GGA-PBEsol run on CuF6Sb (P-31c, no. 163), point defect Mg_Cu, 1 in 6 finished: DOS within ~0.4 eV of EF = 0.195 states/eV per atom
GGA-PBEsol run on AgCu2 (Cm, no. 8), neutral point defect V_Ag (site 1 of 3), 36-atom cell finished: DOS within ~0.4 eV of EF = 0.301 states/eV per atom
HSE06 hybrid DFT run on Ag11CuSn3Sb (Pmm2), Li substituting for Ag (site 6 of 6), 1 in 22 finished: DOS within ~0.4 eV of EF = 0.228 states/eV per atom
WC run on Ni2RhSc4 (R-3m, no. 166) finished: DOS within ~0.4 eV of EF = 0.697 states/eV per atom
r2SCAN meta-GGA run on OZr4 (Pm-3m, no. 221) finished: DOS within ~0.4 eV of EF = 0.754 states/eV per atom
GGA-PBEsol run on Sc2IrCrO8 (Cmmm), neutral O vacancy (next to 1 Cr and 2 Sc), 24-atom cell finished: DOS within ~0.4 eV of EF = 0.473 states/eV per atom, spin polarisation near the Fermi level = 5.56 %, total spin moment ms of the cell = 3.891 μ_B, maximum site-projected spin moment = 1.379 μ_B
GGA-PBEsol run on Pb3Th5 (P6_3/mcm, no. 193), point defect Ge_Pb, 1 in 12 finished: DOS within ~0.4 eV of EF = 0.956 states/eV per atom
r2SCAN meta-GGA run on Mn13Si3 (Pm-3m, no. 221), point defect Fe_Mn (site 2 of 4), 1 in 26 (remark: doubtful) finished: DOS within ~0.4 eV of EF = 0.623 states/eV per atom, spin polarisation near the Fermi level = 89.33 %, total spin moment ms of the cell = 15 μ_B, maximum site-projected spin moment = 3.613 μ_B
GGA-PBEsol run on Zr2Pt3PdSi4 (P-4m2) finished: DOS within ~0.4 eV of EF = 0.416 states/eV per atom
r2SCAN+D3(BJ) run on AsO (P-1, no. 2) finished: DOS within ~0.4 eV of EF = 0.069 states/eV per atom, arithmetic mean of the Voigt and Reuss shear moduli = 24.37 GPa, isotropic Young's modulus in the Voigt–Reuss–Hill (VRH) scheme = 59.96 GPa, Voigt-Reuss-Hill Poisson ratio ν_VRH = 0.230
r2SCAN meta-GGA run on HfNb2Se6, sheet finished: DOS within ~0.4 eV of EF = 0.498 states/eV per atom
optB88-vdW run on Hf2Nb2CN3 (P4/mmm) finished: DOS within ~0.4 eV of EF = 0.415 states/eV per atom